DFT results

Within r²SCAN+rVV10, a surface N atom (bonded to 2 H and 2 Si; donating an H bond to F, donating 2 H bonds to O; 1.3 Å below the adsorbate-free surface's top heavy atom) beside intact adsorbed MoF6 on OH/NH-terminated β-Si₃N₄(0001) with 6.0 OH nm⁻² and 6.0 NH nm⁻² (θ = 0.67 nm⁻²) (remark: the surface is metastable, as it has a lower form; a bond of the surface opens) is found to have a shortest bond length N-H of 1.03 Å, a longest bond length N-H of 1.04 Å, a shortest bond length N-Si of 1.82 Å, a longest bond length N-Si of 1.83 Å, a shortest hydrogen-bond length from H to its acceptor (donated to O) of 1.87 Å and a hydrogen-bond length from H to its acceptor (donated to F) of 2.18 Å. Within r²SCAN+rVV10, an N atom (in H3N2; bonded to 2 H and N, and to In of the surface) of the adsorbed product of the step N2H4 → NHNH2* + H* (N2H4 dissociates at a bond to H) on pristine InP(110) (θ = 0.68 nm⁻²) (remark: the product may have lower forms) is found to have a shortest bond length N-H of 1.02 Å, a longest bond length N-H of 1.03 Å, a bond length N-N of 1.46 Å, a bond length N-In (to the surface) of 2.39 Å and a height above the adsorbate-free surface's top heavy atom of 1.2 Å.